Crystal; Symmetry; System; Theory; Result
ZnSiN2 (zinc silicon nitride); R3m; -1.5% biaxial strain in the (10-10) plane; PET-OMat-S+D3(BJ) (machine-learned potential); "strain energy per atom 5.270 meV/atom; avg. in-plane stress (+ = tension) -5.409 GPa"
Sr2NiCuSb2; P-6m2; -; SevenNet-l3i5 (machine-learned potential); "G_VRH 22.90 GPa; Young's modulus (Voigt–Reuss–Hill average) 60.07 GPa; C11 102.6 GPa; C12 58.85 GPa; C13 29.55 GPa; C33 64.00 GPa"
Ga4P3Sb; Amm2; -; r2SCAN; calculated bandgap energy 0.46 eV
Zn2SeTe; I-42d; -; LDA; "m_h* (harmonic average over directions) 0.222 m_0; G_VRH 28.66 GPa; Young's modulus (Voigt–Reuss–Hill average) 74.59 GPa; C11 86.93 GPa; C12 50.20 GPa"
Ca2HfSe4; I4/mmm; -; PBEsol; frequency of the lowest Γ-point optical mode (negative values denote imaginary frequencies) -86.73 1/cm
Ta2WAl; Fm-3m; -; r2SCAN; "mass per unit volume 14.18 g/cc; avg. NN distance r_NN 2.793 Å; length of lattice vector a 6.450 Å; Ta-site bond length averaged over the 8 nearest neighbours 2.793 Å"
SrZrO3 (SZO); C2/m; -; r2SCAN; calculated bandgap energy 4.33 eV
YTiWIr2; I-4m2; -; r2SCAN; ρ × λ parallel to the c axis 17.31 10⁻¹⁶ Ω m²